DFT results

Crystal & Symmetry & Theory & Remark & Result \\
\hline
AlAu$_3$Ca$_2$Ge$_4$ & P-4m2 & DFT (r2SCAN) & - & electrons per atom (filled shells, Ge 4p) 3.2; band centre from the Fermi level (filled shells, Ge 4p) -3.58 eV \\
ScGdO$_2$ & R-3m & DFT (r2SCAN) & - & electrons per atom (filled shells, O 2p) 4.9; band centre from the valence band top (filled shells, O 2p) -5.10 eV \\
Zn$_4$MgSr$_2$Ge$_3$ & P-4m2 & DFT (r2SCAN) & - & resistivity times mean free path along worst axis 129 ×10⁻¹⁶ Ω m² \\
Pu$_2$UTl$_2$S$_6$ & C2/m & r2SCAN+rVV10 & - & mean electron mass 5.50 m_e \\
SnZnMgSe$_4$ & I-4 & r2SCAN+rVV10 & - & distance to the next valence band 0.00 eV \\
MnHoTeO$_6$ & C2/c & hybrid DFT (HSE06) & 4f moments left out & sizes of the largest moments within atomic spheres (Mn) 3.35 μB \\
Rb$_8$I$_3$BrCl$_4$ & R-3m & r2SCAN+rVV10 & - & mean Bader charge (Rb) 0.84 e; mean Bader charge (I) -0.81 e; mean Bader charge (Br) -0.85 e; mean Bader charge (Cl) -0.86 e \\
TaTiSi$_2$As$_2$ & P4mm & DFT (r2SCAN) & - & shear modulus 103 GPa; Young's modulus 252 GPa; Poisson ratio 0.22; density 7.59 g/cm³; hydrostatic bulk modulus 152 GPa; universal anisotropy index 0.25 \\